First-principles data

| crystal | symmetry | case | functional | result |
|---|---|---|---|---|
| CdAlSbSe | Pca21 | - | a fit to the RPA's screening (on r2SCAN's bands) | range-separation parameter μ 1.15 Å⁻¹ |
| Sr$_{2}$SnS$_{4}$ | #40 | start: r²SCAN | G0W0@r2SCAN | lowest direct QP gap from one-shot GW starting from r2SCAN 4.20 eV; energy of the minimum direct gap above E$_{g}$ in r²SCAN-based G₀W₀ 0.02 eV |
| YSc3O6 | P21/m | temperature: 300, carriers: electrons, doping: 19 | r2SCAN's bands with HSE06's correction to the gap (with spin-orbit coupling) | theoretical E$_{g}$ (with SOC) 4.27 eV |
| Sc$_{3}$IrO$_{6}$ | #148 | - | r2SCANh | theoretical energy band gap 3.48 eV |
| HgK2SnTe4 | I-42m | neutral missing Hg atom (v(Hg)) | r2SCAN+rVV10 | total magnetic moment change ΔM upon vacancy formation 0.00 μB |
| Ag$_{2}$CdSiTe$_{4}$ (001) surface | #121 | - | DFT-r2SCAN | VBM depth below vacuum 5.11 eV |
| HfBe8Sn7As16 | I-4 | (105) surface | DFT-r2SCAN | γ$_{surf}$ 0.89 J m-2 |
| Li$_{2}$GeVO$_{5}$ | #129 | - | r2SCAN+U | elastic shear modulus 56 GPa; Young's modulus 143 GPa |